At the SevenNet-l3i5 (machine-learned potential) level, Ca3Pt4Ga2 (C2/m, monoclinic) shows a V/N of 21.4 Å³/atom.
At the DFT-r2SCAN level, Sr3As2 (Immm) shows a V/N of 40.4 Å³/atom.
According to PET-OMAD-S (machine-learned potential), WAl3 (Fmmm) has a V/N of 14.9 Å³/atom.
According to EAM (force field), Pt2Au3Ag2 (C2/m, monoclinic) has a V/N of 16.1 Å³/atom.
At the DFT-PBEsol level, CsNa2TaS4 (I-42m) shows a V/N of 28.7 Å³/atom.
According to DFT-r2SCAN, Cu6Ru6Nb3Ir (P3m1, trigonal) has a V/N of 13.8 Å³/atom.
According to DFT-r2SCAN, CuAg3Cd2Ge2S4Se4 (C2, monoclinic) has a V/N of 23.8 Å³/atom.
According to SevenNet-0 (machine-learned potential), Ta4V2MnCo5 (Amm2, orthorhombic) has a V/N of 13.4 Å³/atom.